When GaInSSe in Pmn21, no. 31 (under biaxial strain of +2% in the (001) plane, other dimensions fixed) is calculated with GW (G0W0 from PBEsol), the theoretical smallest direct gap is 2.193 eV.
We ran PBEsol+DMFT on Cr2TaZrC4 in P2/m (remark: not the ground state) and found that its largest lasting moment of a d shell in the paramagnet is 1.544 μB, its largest instantaneous moment of a d shell is 2.378 μB and its mass enhancement of the quasiparticles is 2.975.
When AlPtLaO6 in P312, no. 149 is calculated with r2SCAN meta-GGA, the volume is 13 Å³/atom.
We ran HSE12s on SrZrSe3 in Pnma (-0.5% uniaxial strain along [001]) and found that its theoretical band gap is 0.9 eV.
We ran HSE06 hybrid DFT on Ta2Sn3S3Se7 in P3m1 and found that its density of states within about 0.4 eV of the Fermi level is 0.215 states/eV per atom.
We ran HSE06 hybrid DFT on HfIn2Br2I4 in C2/m, no. 12 ((100) in-plane biaxial strain of +3%) and found that its theoretical smallest direct gap is 3.025 eV, its energy relative to the unstrained cell is 3.430 meV/atom and its mean in-plane stress, positive in tension is 0.371 GPa.
When Sc2CrNi9 in P4/mmm is calculated with DFT (PBEsol), the net magnetic moment is 0.1 μB/atom.
When NiPdPt2Sc4 in R-3m, no. 166 is calculated with DFT (PBEsol), the density of states within about 0.2 eV of the Fermi level is 0.667 states/eV per atom.